{"formula": "SrPd2InSi", "sg": "#129", "case": "neutral palladium self-interstitial (Pd_i), supercell size: 30 atoms, reference: pure elements", "xc": "HSE06", "remark": "doubtful: it includes the strain energy of another functional's geometry", "formation energy E_f [eV]": 0.51}
{"formula": "Cs2ReFBr5", "sg": "#107", "case": "(100) facet, 3.7 Å thick film", "xc": "HISS", "remark": "not the ground state", "ionization potential [eV]": 7.03}
{"formula": "Cs2TaBr6", "sg": "#225", "xc": "SOGGA", "remark": "doubtful: it includes the strain energy of another functional's geometry", "formation enthalpy [eV/atom]": -1.45}
{"formula": "HfZrZn4", "case": "(100) film, about 8 Å thick ({11-20} on the underlying hexagonal axes), with Cd for the outermost Zn", "xc": "r2SCAN", "calculated E_gap [eV]": 0.00}